Computed values

Compound	Space group	Case	Theory	ΔHf [eV per atom]	observed
orthorhombic ZrMnIr	Imma, No. 74	-	r²SCAN	-0.7	-
tetragonal Cu3InTe4	I-42m, No. 121	-	r2SCAN+rVV10	-0.2	-
orthorhombic CsBF4	Pnma, No. 62	-	r²SCAN	-3.3	formation enthalpy = -1887.8 kJ/mol (298 K)
GeSeS	I212121	-	r²SCAN	-0.3	-
tetragonal La2Ni4GaSi3	P-4m2, No. 115	-	r²SCAN	-0.7	-
hexagonal Nb24Al8BC16F	P-6m2, No. 187	no spin	r²SCAN	-0.6	-
orthorhombic SrSCl	Immm, No. 71	-	r2SCAN+rVV10	-2.3	-
monoclinic HfW2O8	P2/c, No. 13	-	HSE	-2.5	-
monoclinic Pd6Ag3Sn	C2/m, No. 12	no spin	r²SCAN	-0.2	-
Sr2Cu2CoO2S2	I4/mmm	-	r2SCAN+rVV10	-1.6	-
Li2Pd2H	P4/mmm	-	GGA-PBEsol	-0.4	-
β-Mn2V2O7	C2/m	-	r2SCAN+U+rVV10	-2.3	-
Ti32N31	Pm-3m	no spin	r²SCAN	-1.9	-
orthorhombic Pb31FeSe32	Fmm2, No. 42	-	r2SCAN+rVV10	-0.6	-
rhombohedral Y15AlZr16O56	R-3m, No. 166	-	r²SCAN	-3.7	-
Pb2TeSe	R-3m	-	r²SCAN	-0.6	-
BaS2	I4/mcm	-	r2SCAN+rVV10	-1.7	-
orthorhombic Hf3C2	Fddd, No. 70	-	r²SCAN	-0.9	-
tetragonal Fe8Al	I4/mmm, No. 139	-	r²SCAN	-0.1	-
orthorhombic ZnSiN2	Pmc21, No. 26	-	r²SCAN	-0.9	-
NiAsO3	P1	-	HSE	-1.3	-
orthorhombic TiTaSbO6	Pna21, No. 33	-	r²SCAN	-2.7	-
rhombohedral Zr8Al16C19F	R3m, No. 160	no spin	r²SCAN	-0.6	-
rhombohedral BiScSe3	R3m, No. 160	-	vdW-DF3-opt2	-1.0	-
monoclinic Sc4SbTe4	C2/m, No. 12	-	r2SCAN+rVV10	-1.4	-
Ba3Te2O9	P63/mmc	-	r²SCAN	-2.2	-
Sc3CuGa2	P-3m1	-	r²SCAN	-0.5	-
trigonal La7YTi8Sb8O48	P312, No. 149	-	r2SCANh	-2.9	-
triclinic Zn16TcSi15O48	P1, No. 1	-	r²SCAN	-2.4	-
triclinic Sr4ZrN4	P-1, No. 2	-	r²SCAN	-1.1	-
cubic Al5Se8	F-43m, No. 216	-	r²SCAN	-0.9	-
WC-type HfS	P-6m2, No. 187	-	r²SCAN	-1.7	-